First-principles data

Formula  Space group  System  Method  Remark  Result
GeZr4S3Se7  P3m1  using the HfZr4S3Se7 cell parameters  r2SCAN+D3(BJ)  -  average nearest-neighbor distance ⟨dNN⟩ 2.623 Å; average nearest-neighbor distance at the 6-coordinate Ge site 2.605 Å
Ag2CuSbSe4  I-42m  on the lattice of Ag2CuSbS4  r2SCAN  -  average nearest-neighbor distance ⟨dNN⟩ 2.374 Å; average nearest-neighbor distance at the 4-coordinate Se site 2.449 Å
Ca2Rh3Pd  R-3m  using the Ca2Rh3Ni cell parameters  r2SCAN  -  average nearest-neighbor distance ⟨dNN⟩ 2.726 Å; average nearest-neighbor distance at the 6-coordinate Pd site 2.582 Å
Fe3GaZn2  P6/mmm  using the Fe3GaSn2 cell parameters  r2SCAN  -  average nearest-neighbor distance ⟨dNN⟩ 2.609 Å; average nearest-neighbor distance at the 9-coordinate Zn site 2.785 Å
HfPbO4  Pmmm  using the HfSnO4 cell parameters  r2SCAN  -  average nearest-neighbor distance ⟨dNN⟩ 2.050 Å; average nearest-neighbor distance at the 6-coordinate Pb site 2.094 Å
HgS  Fm-3m  using the PbS cell parameters  r2SCAN+rVV10  -  average nearest-neighbor distance ⟨dNN⟩ 2.971 Å; average nearest-neighbor distance at the 6-coordinate Hg site 2.971 Å
Cs2MoF5  P4/mmm  +1.5% biaxial strain in the (001) plane, other dimensions held  HSE06  not the ground state  average nearest-neighbor distance ⟨dNN⟩ 2.339 Å; shortest F–neighbor distance in the first coordination shell 2.037 Å; longest F–neighbour distance in the first coordination sphere 2.083 Å
ordered WS0.75Se1.25  P3m1  +2.4% biaxial (0001) strain at constant perpendicular cell length  r2SCAN+D3(BJ)  -  average nearest-neighbor distance ⟨dNN⟩ 2.487 Å; shortest Se–neighbor distance in the first coordination shell 2.534 Å; longest Se–neighbour distance in the first coordination sphere 2.542 Å
Ti3S2Se3Te  P3m1  strained +3.6% in shear between [11-20] and [1-100]  r2SCAN+rVV10  -  average nearest-neighbor distance ⟨dNN⟩ 2.500 Å; shortest Ti–neighbor distance in the first coordination shell 2.412 Å; longest Ti–neighbour distance in the first coordination sphere 2.790 Å
Mg2ZnO3  I4/mmm  +1.6% strain along [001], no Poisson relaxation  r2SCAN  -  average nearest-neighbor distance ⟨dNN⟩ 2.114 Å; shortest O–neighbor distance in the first coordination shell 2.114 Å; longest O–neighbour distance in the first coordination sphere 2.166 Å
WSTe  R3m  -1.5% biaxial (0001) strain at constant perpendicular cell length  r2SCAN+D3(BJ)  -  average nearest-neighbor distance ⟨dNN⟩ 2.511 Å; shortest S–neighbor distance in the first coordination shell 2.415 Å; longest S–neighbour distance in the first coordination sphere 2.415 Å
BaAgCuAs2  I-4m2  on the lattice of BaMgCuAs2  r2SCAN  -  average nearest-neighbor distance ⟨dNN⟩ 2.752 Å; average nearest-neighbor distance at the 4-coordinate Ag site 2.574 Å
SrPd  R-3m  using the SrCu cell parameters  r2SCAN  -  average nearest-neighbor distance ⟨dNN⟩ 2.834 Å; average nearest-neighbor distance at the 3-coordinate Pd site 2.476 Å
VSb2  I4/mcm  using the FeSb2 cell parameters  r2SCAN  -  average nearest-neighbor distance ⟨dNN⟩ 2.845 Å; average nearest-neighbor distance at the 10-coordinate V site 2.856 Å
Cu2HgZrSe2Te2  Fmm2  +2% biaxial (100) strain at constant perpendicular cell length  r2SCAN  -  average nearest-neighbor distance ⟨dNN⟩ 2.564 Å; shortest Se–neighbor distance in the first coordination shell 2.463 Å; longest Se–neighbour distance in the first coordination sphere 2.802 Å
ordered Ba0.5Sr0.5SnN2  I-4  +1% strain along [110], no Poisson relaxation  r2SCAN  -  average nearest-neighbor distance ⟨dNN⟩ 2.232 Å; shortest Ba–neighbor distance in the first coordination shell 2.734 Å; longest Ba–neighbour distance in the first coordination sphere 2.734 Å
RbAlSiO4  I-4  on the lattice of KAlSiO4  r2SCAN  -  average nearest-neighbor distance ⟨dNN⟩ 1.802 Å; average nearest-neighbor distance at the 4-coordinate Rb site 2.846 Å
NiTeSe  Pmn2_1  using the PdTeSe cell parameters  r2SCAN  -  average nearest-neighbor distance ⟨dNN⟩ 2.626 Å; average nearest-neighbor distance at the 6-coordinate Ni site 2.675 Å
ScNbO4  P2/c  using the AlNbO4 cell parameters  r2SCAN  -  average nearest-neighbor distance ⟨dNN⟩ 1.885 Å; average nearest-neighbor distance at the 6-coordinate Sc site 2.023 Å
Cu2CoGeSe4  I-42m  using the Cu2CoSnSe4 cell parameters  PBEsol  -  average nearest-neighbor distance ⟨dNN⟩ 2.389 Å; average nearest-neighbor distance at the 4-coordinate Ge site 2.504 Å
GdSiO  C2/m  +2% uniaxial strain along [11-20], other dimensions held  PBEsol  -  average nearest-neighbor distance ⟨dNN⟩ 2.317 Å; shortest Si–neighbor distance in the first coordination shell 2.406 Å; longest Si–neighbour distance in the first coordination sphere 2.421 Å
V3S2  I4/mmm  using the Ta3S2 cell parameters  r2SCAN+rVV10  -  average nearest-neighbor distance ⟨dNN⟩ 2.432 Å; mean first-shell distance at the V site 2.655 Å
Ni2PtAg3Bi6  R-3  +1% biaxial (0001) strain at constant perpendicular cell length  r2SCAN  -  average nearest-neighbor distance ⟨dNN⟩ 2.780 Å; shortest Pt–neighbor distance in the first coordination shell 2.853 Å; longest Pt–neighbour distance in the first coordination sphere 2.864 Å
LiNi7  Fm-3m  using the PtNi7 cell parameters  r2SCAN  -  average nearest-neighbor distance ⟨dNN⟩ 2.517 Å; average nearest-neighbor distance at the 12-coordinate Li site 2.517 Å
Mg3N2  R-3c  +1% strain along [0001], no Poisson relaxation  r2SCAN  -  average nearest-neighbor distance ⟨dNN⟩ 2.092 Å; shortest Mg–neighbor distance in the first coordination shell 2.092 Å; longest Mg–neighbour distance in the first coordination sphere 2.203 Å
IrSbS  P2_13  using the CoSbS cell parameters  r2SCAN  -  average nearest-neighbor distance ⟨dNN⟩ 2.374 Å; average nearest-neighbor distance at the 6-coordinate Ir site 2.431 Å
CdAl2O4  P-42m  using the CdGa2O4 cell parameters  r2SCAN  -  average nearest-neighbor distance ⟨dNN⟩ 1.864 Å; average nearest-neighbor distance at the 4-coordinate Al site 1.800 Å
RhPdZnAl  P4mm  +3% strain along [110], no Poisson relaxation  r2SCAN  -  average nearest-neighbor distance ⟨dNN⟩ 2.581 Å; shortest Pd–neighbor distance in the first coordination shell 2.629 Å; longest Pd–neighbour distance in the first coordination sphere 3.067 Å
TiAuIn  F-43m  +3% biaxial (001) strain at constant perpendicular cell length  r2SCAN  -  average nearest-neighbor distance ⟨dNN⟩ 2.780 Å; shortest Ti–neighbor distance in the first coordination shell 2.780 Å; longest Ti–neighbour distance in the first coordination sphere 2.780 Å
hexagonal ZnTe  P6_3mc  strained +2.25% in shear between [1-100] and [11-20]  r2SCAN  -  average nearest-neighbor distance ⟨dNN⟩ 2.640 Å; shortest Te–neighbor distance in the first coordination shell 2.640 Å; longest Te–neighbour distance in the first coordination sphere 2.653 Å
Ga2Al2As3Sb  Cmm2  +3% uniaxial strain along [010], other dimensions held  HSE06  -  average nearest-neighbor distance ⟨dNN⟩ 2.511 Å; shortest Sb–neighbor distance in the first coordination shell 2.607 Å; longest Sb–neighbour distance in the first coordination sphere 2.640 Å
NiAs-type TiAs  P63/mmc  +3% shear strain between [11-20] and [1-100]  r2SCAN  -  average nearest-neighbor distance ⟨dNN⟩ 2.593 Å; shortest Ti–neighbor distance in the first coordination shell 2.593 Å; longest Ti–neighbour distance in the first coordination sphere 2.611 Å